Computed values

When an Ag-on-Zr substitution (AgZr) in monoclinic ZrO₂ (charge -2, spin 1/2, about C1 symmetry, nucleus: O with 2 Zr at 1.99 to 2.08 Å and 1 Ag at 2.07 Å, 2.07 Å from the atom with the most spin) is calculated with DFT-HSE06, the ¹⁷O A-tensor eigenvalue of smallest magnitude is -39.2 MHz, the ¹⁷O A-tensor eigenvalue of intermediate magnitude is -40.1 MHz, the largest-magnitude principal value of the ¹⁷O hyperfine tensor is -104 MHz and the core spin-polarisation contribution to A_iso(¹⁷O) is 17.7 MHz.
We ran DFT-HSE06 on a Mg–Mg defect pair (MgAl–MgAl) in corundum (Al₂O₃) (charge +1, spin 3/2, about C1 symmetry, nucleus: O with 4 Al at 1.87 to 2.03 Å, 3.84 Å from the atom with the most spin) (remark: the ground state is unsure) and found that its ¹⁷O A-tensor eigenvalue of smallest magnitude is 1.80 MHz, its ¹⁷O A-tensor eigenvalue of intermediate magnitude is 1.90 MHz, its largest-magnitude principal value of the ¹⁷O hyperfine tensor is -12.1 MHz and its core spin-polarisation contribution to A_iso(¹⁷O) is 3.88 MHz.
We ran DFT-HSE06 on La on Hf's site next to interstitial Li in monoclinic HfO2 (space group P21/c) (charge +1, spin 1/2, about C1 symmetry, nucleus: O with 1 Li at 2.02 Å, 2 Hf at 2.03 to 2.11 Å, 1 O at 2.13 Å and 1 La at 2.45 Å, 2.13 Å from the atom with the most spin) and found that its ¹⁷O A-tensor eigenvalue of smallest magnitude is 3.73 MHz, its ¹⁷O A-tensor eigenvalue of intermediate magnitude is 4.99 MHz, its largest-magnitude principal value of the ¹⁷O hyperfine tensor is -180 MHz and its core spin-polarisation contribution to A_iso(¹⁷O) is 52.6 MHz.